Computed values

## MnB4, (010) film, about 11 Å thick, with C for the outermost B
GGA-PBEsol results
calculated band gap: 0.00 eV